[GGA-PBEsol] rhombohedral Sc2GaAlSe6 (R3): harmonic mean of the directional hole effective masses = 0.312 m_0
[RPBE] monoclinic GeSi5N8 (Pm): harmonic mean of the directional hole effective masses = 1.126 m_0
[r²SCAN+D3(BJ)] monoclinic Sb4S3Se3 (P21/m), +1% biaxial strain in the (001) plane, other dimensions held: harmonic mean of the directional hole effective masses = 0.941 m_0, ΔE vs. the undeformed cell = 1.298 meV atom⁻¹, avg. in-plane stress (+ = tension) = 0.858 GPa
[GGA-PBEsol] monoclinic Pb6S5Se (C2/m), +3% biaxial strain in the (001) plane, other dimensions held (remark: doubtful: the gap is so narrow that the bands may be inverted): harmonic mean of the directional hole effective masses = 0.138 m_0
[GGA-PBE] LiNbO2 (P63/mmc), at 1.5 GPa: harmonic mean of the directional hole effective masses = 0.628 m_0
[vdW-DF2] orthorhombic WMoO6 (Amm2), at 3 GPa (remark: doubtful): harmonic mean of the directional hole effective masses = 1.744 m_0
[GGA-PBE] hexagonal K5NaTe3 (P-62m) (remark: doubtful): harmonic mean of the directional hole effective masses = 1.330 m_0
[LDA] trigonal Mo2STe3 (P3m1) (remark: doubtful: the gap is so narrow that the bands may be inverted): harmonic mean of the directional hole effective masses = 1.228 m_0